According to r²SCAN, the Cu-N pair (Cu on Al's site and interstitial N) in Al (Fm-3m) (108-site supercell, 3.38 Å apart, sharing 2 host neighbours, N beside 4 Al) has a change in relaxation volume upon pair formation of 0.5 Å^3, a maximum displacement d_max of the host atoms of 0.14 Å, a QTAIM atomic charge q(Cu) of -0.87 e, a minimum Cu-Al distance of 2.72 Å, a Cu off-site displacement of 0.08 Å and a QTAIM atomic charge q(N) of -2.47 e.
According to r²SCAN, the substitutional-interstitial Ni-O pair (Ni on the Cu site) in Cu (Fm-3m) (108-site supercell, pair separation 3.15 Å, 3 common host neighbors, O coordinated by 6 Cu) has a change in relaxation volume upon pair formation of -0.2 Å^3, a maximum displacement d_max of the host atoms of 0.18 Å, a QTAIM atomic charge q(Ni) of -0.07 e, a minimum Ni-Cu distance of 2.49 Å, a Ni off-site displacement of 0.05 Å and a QTAIM atomic charge q(O) of -1.14 e.